First-principles data

| Formula | Symmetry | Case | experiment | Functional | Result |
|---|---|---|---|---|---|
| NiAs-type TiSb | P63/mmc | no spin | - | r²SCAN | mass per unit volume 6.39 g/cm³; E_coh per atom 4.18 eV atom⁻¹; N(E_F) 0.829 per eV per atom |
| tetragonal ordered Cd0.5Zn0.5S | I-42d, no. 122 | - | - | r²SCAN | mass per unit volume 4.51 g/cm³; energy above the lowest-energy combination of other phases 8 meV per atom; E_coh per atom 3.00 eV atom⁻¹ |
| tetragonal potassium beryllium phosphide (KBe2P2) | I4/mmm, no. 139 | - | - | r²SCAN | mass per unit volume 2.26 g/cm³; energy above the lowest-energy combination of other phases 63 meV per atom; E_coh per atom 3.50 eV atom⁻¹; N(E_F) 0.18 per eV per atom |
| trigonal sodium nickel gallium silicide (Na3NiGaSi) | P-3m1, no. 164 | - | - | r²SCAN+rVV10 | mass per unit volume 2.38 g/cm³; energy above the lowest-energy combination of other phases 55 meV per atom; E_coh per atom 2.86 eV atom⁻¹; N(E_F) 0.35 per eV per atom |
| monoclinic BiTeO3F | P2_1/c, no. 14 | - | - | r²SCAN+D4 | mass per unit volume 7.25 g/cm³; energy above the lowest-energy combination of other phases 16 meV per atom |
| orthorhombic potassium sodium lutetium fluoride (KNaLuF5) | Ama2, no. 40 | - | - | r²SCAN+rVV10 | mass per unit volume 4.63 g/cm³; energy above the lowest-energy combination of other phases 62 meV per atom; E_coh per atom 5.09 eV atom⁻¹ |
| ErPt2B2C | I4/mmm | - | - | r²SCAN | mass per unit volume 12.87 g/cm³; energy above the lowest-energy combination of other phases 92 meV per atom; N(E_F) 0.37 per eV per atom |
| trigonal thallium scandium sulfide (TlScS2) | P-3m1, no. 164 | - | - | r²SCAN+rVV10 | mass per unit volume 5.62 g/cm³; E_coh per atom 4.75 eV atom⁻¹ |
| hexagonal lithium calcium antimonide (LiCaSb) | P6_3mc, no. 186 | - | - | r²SCAN | mass per unit volume 3.78 g/cm³; energy above the lowest-energy combination of other phases 28 meV per atom; E_coh per atom 3.15 eV atom⁻¹ |
| rhombohedral sodium barium oxide (Na4BaO3) | R-3m, no. 166 | - | - | r²SCAN+rVV10 | mass per unit volume 3.71 g/cm³; energy above the lowest-energy combination of other phases 4 meV per atom; E_coh per atom 3.65 eV atom⁻¹ |
| tetragonal AgHoPF | P4/nmm, no. 129 | - | - | r²SCAN | mass per unit volume 8.26 g/cm³; energy above the lowest-energy combination of other phases 132 meV per atom |
| Rb2InBrCl2 | I4/mmm | - | - | optB86b-vdW | mass per unit volume 3.41 g/cm³; energy above the lowest-energy combination of other phases 20 meV per atom |
| beta-potassium bismuth sulfide | - | - | - | r²SCAN | mass per unit volume 4.75 g/cm³; energy above the lowest-energy combination of other phases -68 meV per atom; E_coh per atom 3.19 eV atom⁻¹ |
| monoclinic HfSeS2 | Pm, no. 6 | - | - | r²SCAN+D4 | mass per unit volume 6.16 g/cm³; energy above the lowest-energy combination of other phases 25 meV per atom |
| BeWN2 | P63mc | - | - | r²SCAN | mass per unit volume 10.35 g/cm³; energy above the lowest-energy combination of other phases -92 meV per atom; E_coh per atom 6.25 eV atom⁻¹ |
| Tb3S4 | I-43d | - | - | r²SCAN | mass per unit volume 6.97 g/cm³; energy above the lowest-energy combination of other phases 87 meV per atom; N(E_F) 0.61 per eV per atom |
| cubic perovskite strontium chromite | - | - | - | r²SCAN+U | mass per unit volume 5.60 g/cm³; N(E_F) 0.57 per eV per atom |
| Li2PbMnF6 | R3 | - | - | r²SCAN+U | mass per unit volume 5.48 g/cm³; energy above the lowest-energy combination of other phases 43 meV per atom |
| WOBr3 | C2/m | no spin | WOBr3 (phase not stated): density = 5.87 g/cm³ | r²SCAN | mass per unit volume 5.39 g/cm³; E_coh per atom 4.05 eV atom⁻¹ |
| tetragonal lanthanum yttrium actinium antimonide (LaYAc2Sb2) | P-4m2, no. 115 | - | - | GGA-PBEsol | mass per unit volume 7.72 g/cm³; N(E_F) 1.16 per eV per atom |
| MnBe3 | P4/mmm | - | - | r²SCAN | mass per unit volume 3.93 g/cm³; energy above the lowest-energy combination of other phases 72 meV per atom; E_coh per atom 3.77 eV atom⁻¹; N(E_F) 0.33 per eV per atom |
| rhombohedral Ba2BH4Br3 | R3m, no. 160 | - | - | r²SCAN+rVV10 | mass per unit volume 4.03 g/cm³; E_coh per atom 3.85 eV atom⁻¹ |
| tetragonal potassium hexaiodoplatinate(IV) | I4/m, no. 87 | - | K2PtI6 (Fm-3m): density = 4.963 g/cm³ (298 K) | r²SCAN+rVV10 | mass per unit volume 5.16 g/cm³; energy above the lowest-energy combination of other phases -31 meV per atom; E_coh per atom 2.73 eV atom⁻¹ |
| LiAsO3 | Pnma | - | LiAsO3 (C2/c): density = 3.66 g/cm³ (single crystal, pycnometry) | r²SCAN | mass per unit volume 5.11 g/cm³; energy above the lowest-energy combination of other phases 154 meV per atom; E_coh per atom 4.16 eV atom⁻¹ |